(100) KMnO₄ surface (Pnma, #62), top layer O, then Mn, 2 O and KO | DFT-r2SCAN | filled surface states above valence top 0.56 eV | tensile surface stress averaged over directions 0.2 N/m
TiO₂(B) (C2/m, #12), point defect F_O, site 4i at 0.13 0 0.5, in the growth that favours it most | r2SCAN with HSE06 band edges (remark: further charges may be stable) | formation energy with Fermi level at valence band top (charge +1) -3.63 eV | formation energy with Fermi level at valence band top (charge 0) 0.22 eV
Sr2Sb2O2S3 (C2/m), (010) surface, ending in Sr2Sb2O2S3 over Sr2Sb2O2S3 | DFT-r2SCAN | tensile surface stress averaged over directions 0.2 N/m
(100) ScRhGe surface (Pnma, #62), top layer Sc, then Rh | DFT-r2SCAN | work function 2.88 eV
Ga₂ZrF₆ (C2/m, #12) | r2SCAN+rVV10 | layer spacing in the crystal 5.80 Å | shortest contact between layers 3.10 Å
Nb₂VS₆ (C2/m, #12) | r2SCAN+rVV10 | magnetic moment 0.00 μB per atom
Ca3Al2Si3O12 (Ia-3d), Al vacancy | r2SCAN with HSE06 band edges (remark: further charges may be stable) | transition level above valence band (-2/-3) 3.02 eV | transition level below conduction band (-2/-3) 4.05 eV
α-Al2O3 (R-3c), Si on Al's site next to Ti on Al's site | PBE0 (remark: some electrons of Si_Al(-3) may be the host's own) | binding energy (positive if they attract) (Si_Al(-3) + Ti_Al(-1) → Si_Al–Ti_Al(-4)) -0.26 eV
In₃AsSe₃ (Cm, #8), point defect Sb_Se, site 2a at 0.68 0 0.53, in the growth that favours it most | r2SCAN+rVV10 with HSE06 band edges (remark: further charges may be stable) | formation energy with Fermi level in mid gap 0.89 eV
(101̄2) Ca₂SnSe₃ surface (P3̄m1, #164), top layer Ca₂SnSe₃, then Ca₂SnSe₃, from the bulk band edges | DFT-HSE06 | ionization energy 4.19 eV
Sr2Ru0.733Rh0.267O4 (I4/mmm), random alloy | DFT-r2SCAN | mean sizes of spin moments in atomic spheres (Ru) 1.19 μB | mean sizes of spin moments in atomic spheres (Rh) 0.21 μB | mean sizes of spin moments in atomic spheres (O) 0.10 μB
(010) Mg₈IrAu₂ surface (C2/m, #12), top layer Mg₈IrAu₂, then Mg₈IrAu₂ | DFT-r2SCAN | surface energy 0.99 J/m²
Sr₂GaNbO₆ (I4/m, #87), point defect Ga_Nb | r2SCAN with HSE06 band edges (remark: further charges may be stable) | unpaired electrons (charge 0) 2 | unpaired electrons (charge -1) 1 | unpaired electrons (charge -2) 0.00
(001) Sr₂CoZnN surface (P4/mmm, #123), top layer half a plane of CoZn, then Sr₂N | DFT-r2SCAN | work function 3.39 eV
In₂(CN₂)₃ (R3̄c, #167), point defect Zn_In | r2SCAN with HSE06 band edges (remark: further charges may be stable) | unpaired electrons (charge 0) 1 | unpaired electrons (charge -1) 0.00
alpha-quartz SiO₂ (P3₂21, #154), V_Si-Liᵢ pair | DFT-HSE06 (remark: the atom fills the vacancy; v_Si–Li_i(-3) may not be converged; shallow levels aren't counted) | lowest stable charge -3 e
PbHI₃ (P1̄, #2) | r2SCAN+rVV10 | energy above hull 43 meV/atom | cohesive energy 2.36 eV/atom | density 5.20 g/cm³ | formation energy with spin-orbit coupling -0.343 eV/atom
ZnGa₃ON₃ (P1, #1), point defect Si_Ga, site 1a at 0.16 0.83 0.75, in equilibrium with the phases into which the crystal would decompose | r2SCAN with HSE06 band edges (remark: further charges may be stable) | formation energy with Fermi level at valence band top (charge +1) -1.42 eV | formation energy with Fermi level at valence band top (charge 0) 1.16 eV
Mn₀.₂₅In₀.₇₅N (P6₃mc, #186), random alloy | DFT-r2SCAN | mixing energy 77.8 meV/atom | interaction parameter 0.830 eV per shared site | density 6.48 g/cm³ | volume above Vegard's law 1.7 %
Cu2BeSiTe4 (I-42m), interstitial H | r2SCAN+rVV10 with HSE06 band edges | transition level above valence band (+1/-1) 0.16 eV | transition level below conduction band (+1/-1) 0.66 eV
delafossite CuRhO₂, point defect Rh_Cu | DFT-HSE06 | transition level above valence band (+1/0) 0.41 eV | transition level below conduction band (+1/0) 1.84 eV | transition level above valence band (0/-1) 1.57 eV | transition level below conduction band (0/-1) 0.69 eV | transition level above valence band (-1/-2) 2.23 eV | transition level below conduction band (-1/-2) 0.02 eV
(101̄0) Mn₃Fe₂Si₃ surface (P6₃/mcm, #193), top layer Si, then Fe | DFT-r2SCAN | outer atoms move out from slab middle (Si) 0.12 Å
rock salt BaSe, point defect K_Ba | r2SCAN+rVV10 with HSE06 band edges (remark: further charges may be stable) | emission width at 300 K (electron capture at charge 0) 0.31 eV
Cd₂GeSiP₄ (I4̄, #82), point defect O_P | r2SCAN with HSE06 band edges | emission width at 300 K (electron capture at charge 0) 0.40 eV